## Mo (space group Im-3m), pair of substitutional manganese (replacing molybdenum) and interstitial hydrogen atoms, 108-site supercell, 2.80 Å apart, sharing 2 host neighbours, H beside 4 Mo
RPBE on rescaled r2SCAN geometries results
remark: not checked against measurements; the functionals find different magnetic states
binding energy (positive if they attract): 0.082 eV